Computed values

When indium on the germanium site in Cd2GeAs4 (Pnma, #62) (site fraction 1/4) is calculated with PBEsol, the substitution energy is 0.3 eV.

When MgPbTeSe (P-1, #2) is calculated with r2SCAN, the volume is 28 Å³ per atom.

When the (010) surface of Ga3Al2P4Sb (Imm2, #44) (slab thickness = 7.9 Å) is calculated with r2SCAN, the ionization potential is 4.9 eV.

When a neutral Tl-on-Cl antisite (site 2 of 2) in AgCuTl2Cl6 (I4/mmm) (30-atom cell) is calculated with r2SCAN, the mean outward shift of the defect site's first shell of neighbours is 0.153 Å and the largest shift of a host atom is 0.394 Å.

We ran r²SCAN-L on LaSc3Al8 (P3m1, #156) and found that its density of states within about 0.4 eV of the Fermi level is 0.575 states/eV per atom.

We ran GAM on a neutral zinc vacancy in Cu9ZnGa2 (P4/mmm, #123) (48-atom host supercell) and found that its density of states within about 0.4 eV of the Fermi level is 0.277 states/eV per atom.

When a neutral aluminum vacancy in YbAl2Si2 (P-3m1, #164) (30-atom host supercell) is calculated with HSE06 (remark: doubtful), the density of states within about 0.4 eV of the Fermi level is 0.282 states/eV per atom.

When the (10-10) surface of Fe2Co2PtNi (P-3m1, #164) (slab thickness = 7.0 Å) is calculated with r2SCAN (remark: doubtful: it includes the strain energy of another functional's geometry), the surface energy is 2.3 J/m².

When TlHCl2 (P2_1/m, #11) is calculated with r²SCAN+rVV10, the mean electron mass is 0.54 electron masses.

When the (10-10) surface of Sc3Pt4In (R-3m) (6.6 Å film) is calculated with PBEsol, the calculated band gap is 0.0 eV.

When ZrSe (Cmcm, #63) is calculated with HSE06, the energy of formation is -1.5 eV per atom.

We ran HSE06 on the (101) surface of Mg5Pd (P4/mmm) (12.4 Å film) and found that its calculated band gap is 0.0 eV.